{"formula": "amorphous InGaZnO4", "case": "O atom (neighbours Ga at 1.81 Å (which has 4 O), Ga at 1.86 Å (4 O), In at 2.23 Å (6 O); 2.62 Å from the defect) at an O vacancy (charge +2; the missing O was bonded to 1 In, 1 Ga and 2 Zn; nearest metals Zn at 1.9 Å, Ga at 2.1 Å, Zn at 2.5 Å, In at 3.0 Å and Ga at 3.1 Å)", "xc": "r2SCAN with half a core hole", "remark": "such values missed their lab check; a learned potential made the glass", "O K-edge NEXAFS onset shift referenced to the same atom without the defect [eV]": 0.05, "shift in the center of gravity of the O K-edge absorption relative to the same atom without the defect [eV]": 0.09}
{"formula": "amorphous Ga2O3", "case": "O atom (neighbours Ga at 1.82 Å (which has 5 O), Ga at 1.84 Å (4 O), Ga at 1.89 Å (4 O); 3.07 Å from the defect) at an O vacancy (charge +2; the missing O was bonded to 3 Ga; nearest metals Ga at 2.2 Å, Ga at 2.4 Å, Ga at 2.7 Å, Ga at 3.4 Å and Ga at 3.5 Å)", "xc": "r2SCAN with half a core hole", "remark": "such values missed their lab check; a learned potential made the glass", "O K-edge NEXAFS onset shift referenced to the same atom without the defect [eV]": -0.26, "shift in the center of gravity of the O K-edge absorption relative to the same atom without the defect [eV]": -0.08}
{"formula": "amorphous In-Ga-Zn oxide (In:Ga:Zn = 1:1:4)", "case": "O atom (neighbours Zn at 1.93 Å (which has 2 O), Zn at 2.05 Å (4 O), In at 2.14 Å (5 O), In at 2.15 Å (5 O); 3.14 Å from the defect) at an O vacancy (charge 0; the missing O was bonded to 1 In and 3 Zn; nearest metals Zn at 1.5 Å, Zn at 1.7 Å, Zn at 1.8 Å, In at 2.3 Å and Zn at 3.3 Å)", "xc": "LAK with a full core hole on r2SCAN geometries", "remark": "such values missed their lab check; a learned potential made the glass", "O K-edge NEXAFS onset shift referenced to the same atom without the defect [eV]": 0.16, "shift in the center of gravity of the O K-edge absorption relative to the same atom without the defect [eV]": 0.13}
{"formula": "amorphous In-Ga-Zn oxide (In:Ga:Zn = 4:2:3)", "case": "O atom (neighbours Ga at 1.79 Å (which has 4 O), Zn at 2.03 Å (4 O), In at 2.06 Å (5 O); 2.32 Å from the defect) at an O vacancy (charge +2; the missing O was bonded to 2 In, 1 Ga and 1 Zn; nearest metals Ga at 2.1 Å, In at 2.4 Å, In at 2.5 Å, Zn at 2.7 Å and In at 3.0 Å)", "xc": "r2SCAN with a full core hole", "remark": "such values missed their lab check; a learned potential made the glass", "O K-edge NEXAFS onset shift referenced to the same atom without the defect [eV]": 0.44, "shift in the center of gravity of the O K-edge absorption relative to the same atom without the defect [eV]": -0.23}
{"formula": "a-InGaZnO (In:Ga:Zn = 2:1:2)", "case": "O atom (neighbours Ga at 1.87 Å (which has 4 O), Ga at 1.88 Å (4 O), Zn at 2.16 Å (5 O); 1.51 Å from the defect) at an O vacancy (charge +2; the missing O was bonded to 2 In, 1 Ga and 1 Zn; nearest metals Zn at 1.9 Å, Ga at 2.0 Å, In at 2.4 Å, In at 2.6 Å and Ga at 3.3 Å)", "xc": "r2SCAN with half a core hole", "remark": "such values missed their lab check; a learned potential made the glass", "O K-edge NEXAFS onset shift referenced to the same atom without the defect [eV]": -0.49, "shift in the center of gravity of the O K-edge absorption relative to the same atom without the defect [eV]": -0.76}
{"formula": "a-InGaZnO (In:Ga:Zn = 5:1:6)", "case": "O atom (neighbours Ga at 1.97 Å (which has 5 O), Zn at 2.06 Å (5 O), In at 2.11 Å (5 O), In at 2.24 Å (6 O); 2.59 Å from the defect) at an O vacancy (charge 0; the missing O was bonded to 3 In and 1 Zn; nearest metals In at 1.5 Å, Zn at 1.8 Å, In at 2.3 Å, In at 2.9 Å and Zn at 3.3 Å)", "xc": "r2SCAN with a full core hole", "remark": "such values missed their lab check; a learned potential made the glass", "O K-edge NEXAFS onset shift referenced to the same atom without the defect [eV]": -0.50, "shift in the center of gravity of the O K-edge absorption relative to the same atom without the defect [eV]": -0.16}
{"formula": "a-InGaZnO (In:Ga:Zn = 3:1:2)", "case": "O atom (neighbours Zn at 1.92 Å (which has 4 O), Zn at 2.08 Å (4 O), In at 2.17 Å (6 O), In at 2.24 Å (5 O); 1.94 Å from the defect) at an O vacancy (charge +2; the missing O was bonded to 2 In and 1 Zn; nearest metals Zn at 2.0 Å, In at 2.3 Å, In at 2.6 Å, Ga at 3.2 Å and Zn at 3.3 Å)", "xc": "r2SCAN with a full core hole", "remark": "such values missed their lab check; a learned potential made the glass", "O K-edge NEXAFS onset shift referenced to the same atom without the defect [eV]": 0.55, "shift in the center of gravity of the O K-edge absorption relative to the same atom without the defect [eV]": -0.13}
{"formula": "a-InGaZnO (In:Ga:Zn = 3:1:1)", "case": "O atom (neighbours Ga at 1.80 Å (which has 4 O), In at 2.06 Å (4 O), Zn at 2.06 Å (5 O); 3.22 Å from the defect) at an O vacancy (charge 0; the missing O was bonded to 3 In and 1 Ga; nearest metals Ga at 1.6 Å, In at 1.8 Å, In at 2.4 Å, In at 2.7 Å and In at 3.4 Å)", "xc": "r2SCAN with a full core hole", "remark": "such values missed their lab check; a learned potential made the glass", "O K-edge NEXAFS onset shift referenced to the same atom without the defect [eV]": -0.02, "shift in the center of gravity of the O K-edge absorption relative to the same atom without the defect [eV]": 0.05}
{"formula": "amorphous In-Ga-Zn oxide (In:Ga:Zn = 1:3:6)", "case": "O atom (of those within 4 Å) whose 1s level changes most at an O vacancy (charge 0)", "xc": "LAK with a full core hole on r2SCAN geometries", "remark": "such values missed their lab check; a learned potential made the glass; some sites may ionize in a larger cell; some sites include a lasting rearrangement of the glass", "O K-edge XANES onset energy shift with respect to the same atom in the defect-free host, 17-site average [eV]": -0.32, "defect-induced shift of the O K-edge XAS onset for the same atom (lowest of 17 sites) [eV]": -0.90, "change in onset energy of an atom's O K-edge absorption on introducing the defect, highest of 17 sites [eV]": 0.39, "1σ width of the distribution of O K-edge absorption onset shifts over 17 sites [eV]": 0.31, "mean change in the oxygen K-edge X-ray absorption onset energy of the same atom on introducing the defect (3 sites coordinated to 2 Ga and 1 Zn) [eV]": -0.27, "mean change in the oxygen K-edge X-ray absorption onset energy of the same atom on introducing the defect (6 sites coordinated to 1 Ga and 3 Zn) [eV]": -0.39}
{"formula": "a-InGaZnO (In:Ga:Zn = 1:3:2)", "case": "O atom (neighbours Ga at 1.87 Å (which has 4 O), Ga at 1.92 Å (3 O), In at 2.09 Å (5 O); 2.3 Å from the defect) at an O vacancy (charge 0; the missing O was bonded to 1 In, 1 Ga and 1 Zn; nearest metals Ga at 1.4 Å, Zn at 1.6 Å, In at 2.4 Å, Ga at 3.1 Å and In at 3.4 Å)", "xc": "LAK with a full core hole on r2SCAN geometries", "remark": "such values missed their lab check; a learned potential made the glass", "O K-edge NEXAFS onset shift referenced to the same atom without the defect [eV]": -0.72, "shift in the center of gravity of the O K-edge absorption relative to the same atom without the defect [eV]": -0.39}
{"formula": "amorphous indium gallium oxide with an atomic In:Ga ratio of 3:1", "case": "O atom (neighbours In at 2.04 Å (which has 4 O), In at 2.06 Å (5 O), In at 2.09 Å (5 O); 2.54 Å from the defect) at an O vacancy (charge 0; the missing O was bonded to 2 In and 1 Ga; nearest metals Ga at 1.6 Å, In at 2.2 Å, In at 2.6 Å, Ga at 3.0 Å and In at 3.6 Å)", "xc": "LAK with a full core hole on r2SCAN geometries", "remark": "such values missed their lab check; a learned potential made the glass", "O K-edge NEXAFS onset shift referenced to the same atom without the defect [eV]": -0.53, "shift in the center of gravity of the O K-edge absorption relative to the same atom without the defect [eV]": 0.08}
{"formula": "amorphous indium zinc oxide with an atomic In:Zn ratio of 1:3", "case": "O atom (neighbours Zn at 2.00 Å (which has 5 O), In at 2.03 Å (5 O), In at 2.05 Å (4 O); 2.31 Å from the defect) at an O vacancy (charge +2; the missing O was bonded to 2 In and 2 Zn; nearest metals In at 2.1 Å, Zn at 2.6 Å, Zn at 2.6 Å, In at 2.7 Å and Zn at 3.2 Å)", "xc": "LAK with a full core hole on r2SCAN geometries", "remark": "such values missed their lab check; a learned potential made the glass; includes a lasting rearrangement of the glass", "O K-edge NEXAFS onset shift referenced to the same atom without the defect [eV]": -1.20, "shift in the center of gravity of the O K-edge absorption relative to the same atom without the defect [eV]": 0.08}
{"formula": "amorphous In2O3", "case": "O atom (of a hydroxyl; neighbours In at 2.17 Å (which has 6 O), In at 2.35 Å (6 O); H at 0.995 Å; 0.99 Å from the defect) at interstitial H (charge +1; as a hydroxyl; nearest metals In at 2.4 Å, In at 2.4 Å, In at 2.8 Å, In at 2.9 Å and In at 3.3 Å)", "xc": "LAK with a full core hole on r2SCAN geometries", "remark": "such values missed their lab check; a learned potential made the glass", "O K-edge NEXAFS onset shift referenced to the same atom without the defect [eV]": 1.71, "shift in the center of gravity of the O K-edge absorption relative to the same atom without the defect [eV]": 1.55}